Task: estimate the HSE06 on r²SCAN geometries result for an O atom (bonded to 2 Ga and 1 Zn; 3.88 Å from the defect) at interstitial H (charge -1; as a hydroxyl; nearest metals In at 2.4 Å, Zn at 2.5 Å, Ga at 2.6 Å, Zn at 2.9 Å and In at 3.0 Å) in glassy InGaZnO4 (remark: such values missed their lab check; a learned potential made the glass; the structure isn't a minimum in HSE06; it may ionize in a larger cell; metals trap two of the electrons, and in HSE06 such forms are almost never as stable as charge +1).
Answer: quadrupole coupling C_Q of ¹⁷O 5.50 MHz